Calculated properties

Ti6SnBi [Pm-3] by r2SCAN → mean atomic volume 18.5 A^3/atom